Simulation summary

## Y2CuSe(100) surface (space group Cmcm, No. 63), 3.9 Å slab
PET-OMAD-S (machine-learned potential) results
surface energy γ: 1.18 J m-2

## CeCoC2(010) surface (space group Cc, No. 9), 5.2 Å slab
r2SCAN results
surface energy γ: 1.46 J m-2

## TiIrGe (space group P-6m2), (11-20) surface, 6.4 Å film
HSE06 results
remark: doubtful: it includes the strain energy of another functional's geometry
surface energy γ: 2.08 J m-2

## LaAu4(001) surface (space group I4/mmm, No. 139), 7.2 Å slab
PBEsol results
surface energy γ: 0.91 J m-2

## LiMoOsAl(110) surface (space group F-43m, No. 216), 6.4 Å slab
r²SCAN+SOC results
surface energy γ: 2.46 J m-2

## TaIrZn2(110) surface (space group F-43m, No. 216), 6.5 Å slab
r2SCAN results
surface energy γ: 1.95 J m-2

## RuRhCoAl(11-20) surface (space group P3m1, No. 156), 6.8 Å slab
LDA results
remark: doubtful: it includes the strain energy of another functional's geometry
surface energy γ: 2.65 J m-2

## thallium nickelate(100) surface (space group Pnma, No. 62), 10.6 Å slab
HSE06 results
remark: doubtful: it includes the strain energy of another functional's geometry
surface energy γ: 0.90 J m-2